Computed values

According to a learned potential, Reuss's bound at 300 K, on a structure that the potential relaxed and DFT didn't, ZrAs (P63/mmc) has a bulk modulus in the Reuss approximation at room temperature computed with a machine-learned force field of 128.5 GPa.